DFT results

crystal	space group	system	method	result
Fe4Co	I4/m	neutral O at an interstitial site, cell size N_atoms = 25	HSE06	net spin moment of the cell 66.29 μB; largest spin moment on one atom 3.080 μB
BiSbTe3	P21/m	2D slab, 2-layer-thick film	PBE0@PBE	calculated smallest direct gap 1.235 eV
SrPd2BiP	I4mm	-	PBEsol	density of states within about 0.2 eV of the Fermi level 0.427 states/eV per atom
ordered Sc0.5Al0.5N	-	thin (110)-oriented layer, parent-cubic {100} orientation, thickness of about 8 Å, with replacement of the outermost scandium by yttrium	HSEsol	calculated smallest direct gap 0.933 eV
ordered AlP0.6As0.4	Imm2	(100) surface, 4.0 Å thick layer	r2SCAN	electron affinity 3.63 eV
Sc2Ta2GaAs	F222	neutral Ga-on-As antisite, 36-atom cell	PBE	mean outward shift of the defect site's first shell of neighbours -0.004 Å; largest shift of a host atom 0.059 Å
ordered Ga0.5Al0.5P	P3m1	(11-20) surface, 7.8 Å thick layer	SCAN	electron affinity 3.90 eV
sinoite (Si2N2O)	-	(010) surface, 8.3 Å thick layer	PBEsol	calculated band gap 3.20 eV